Simulation summary

Task: estimate the PBEsol ΔSCF on r²SCAN+rVV10 geometries result for a surface Ru atom (bonded to 9 Ru, and to N of the adsorbate; 0.1 Å above the adsorbate-free surface's top heavy atom) beside intact adsorbed Hf(NEtMe)4 on clean Ru(0001) (surface coverage 0.63 nm⁻²) (remark: its lab check passed, but had no case like this).
Answer: Ru 3d5/2 XPS peak position on a Fermi-referenced binding-energy scale calibrated with one measured line 279.80 eV and Ru 3d5/2 CLS relative to the substrate component -0.20 eV

Q: What does PBEsol ΔSCF on r²SCAN+rVV10 geometries give for a surface Ru atom (bonded to 6 Al and 4 Ru, and to Cl of the adsorbate; 0.1 Å above the adsorbate-free surface's top heavy atom; one of 2 alike) beside intact adsorbed SiH2Cl2 on bare, unpassivated (110) RuAl (surface coverage 1.00 nm⁻²) (remark: its lab check passed, but had no case like this; its calibration, in a metal, may not carry over; at best metastable, as a reacted form is lower)?
A: The Ru 3d5/2 XPS peak position on a Fermi-referenced binding-energy scale calibrated with one measured line is 278.70 eV.